Relaxed structures from a DFT study of C on Se's site in free-standing monolayer WSSe (Janus 2H)

They can include metastable forms and reference structures, such as a clean host or a free molecule. Learned potentials proposed many of the starting structures, and made any amorphous part.

A slab (CS36Se35W36, charge +1, net moment 1 μB), relaxed in HSE06:
108
Lattice="19.3317 0 0 -9.6658 16.7417 0 0 0 19" pbc="T T F"
Se 6.422 1.858 7.792
Se 9.666 1.861 7.772
Se 12.91 1.857 7.792
Se 4.808 4.636 7.804
Se 8.049 4.647 7.771
Se 11.283 4.647 7.771
Se 14.524 4.636 7.803
Se -3.212 7.421 7.789
Se 0 7.425 7.8
Se 3.212 7.42 7.789
Se 6.437 7.434 7.771
Se 9.666 7.442 7.763
Se 12.895 7.434 7.771
Se -4.833 10.233 7.77
Se -1.609 10.223 7.777
Se 1.61 10.224 7.777
Se 4.833 10.232 7.77
Se 8.058 10.239 7.769
Se 11.274 10.239 7.769
Se -6.453 13.041 7.789
Se -3.229 13.025 7.777
Se 0 13.023 7.771
Se 3.229 13.025 7.777
Se 6.453 13.041 7.789
Se 9.666 13.053 7.803
Se -4.85 15.823 7.807
Se -1.616 15.813 7.777
Se 1.616 15.813 7.777
Se 4.851 15.823 7.807
Se 3.159 1.851 7.857
Se 16.173 1.851 7.857
Se -1.569 4.59 7.86
Se 1.569 4.591 7.86
Se -8.086 15.877 7.859
Se 8.086 15.876 7.859
C 0.002 1.873 8.781
W 9.666 0.002 9.468
W 4.826 2.783 9.509
W 8.053 2.789 9.469
W 11.279 2.789 9.469
W 14.506 2.783 9.509
W -3.206 5.577 9.507
W 0 5.601 9.534
W 3.207 5.577 9.507
W 6.444 5.577 9.472
W 9.666 5.583 9.459
W 12.889 5.576 9.472
W -4.831 8.374 9.466
W -1.613 8.37 9.482
W 1.613 8.37 9.482
W 4.832 8.374 9.467
W 8.054 8.37 9.458
W 11.279 8.37 9.458
W -6.445 11.161 9.466
W -3.221 11.159 9.466
W 0 11.165 9.467
W 3.221 11.159 9.466
W 6.446 11.161 9.466
W 9.666 11.166 9.47
W -1.611 13.949 9.468
W 1.612 13.949 9.468
W -8.047 13.964 9.507
W -4.831 13.951 9.484
W 4.831 13.951 9.484
W 8.048 13.964 9.507
W -6.437 16.737 9.539
W -3.216 16.737 9.485
W 3.216 16.737 9.485
W 6.438 16.737 9.539
W -0.001 0.026 9.612
W -1.599 2.769 9.611
W 1.599 2.771 9.611
S 6.46 1.857 11.011
S 9.666 1.863 10.995
S 12.872 1.857 11.011
S 4.842 4.659 11.018
S 8.062 4.652 10.993
S 11.27 4.652 10.993
S 14.49 4.658 11.017
S 6.446 7.443 10.991
S 9.666 7.444 10.985
S 12.886 7.443 10.99
S -3.232 7.454 11.009
S 0 7.478 11.032
S 3.232 7.454 11.01
S -4.834 10.233 10.993
S -1.61 10.238 10.998
S 1.611 10.239 10.998
S 4.835 10.233 10.993
S 8.057 10.225 10.991
S 11.275 10.226 10.991
S -6.433 13.005 11.01
S -3.216 13.013 11
S 0 13.023 10.996
S 3.217 13.013 11
S 6.433 13.006 11.009
S 9.666 13.013 11.014
S -4.803 15.796 11.032
S -1.599 15.805 11.001
S 1.599 15.806 11.001
S 4.804 15.796 11.031
S 3.269 1.845 11.082
S 16.062 1.845 11.081
S -1.617 4.686 11.074
S 1.617 4.688 11.074
S -8.03 15.781 11.078
S 8.029 15.78 11.079
S 0 1.863 11.237
